Formula; Case; Method; Remark; Infrared intensity per cell for polarization perpendicular to the surface [km/mol]
α-cristobalite SiO2(101) with 4.9 single silanols per nm²; "band of the bend of CH bonded to two C and Ru (the 5th highest in wavenumber of 6 such; 2 modes per cell) at the reacting site after the step O-H* + RuCpEt(CO)2 → O-Ru(C5H5)(CO)2* + C2H6, 1.6 nm² cell"; GGA-PBEsol; "not checked against measurements; the product may have lower forms"; 1.2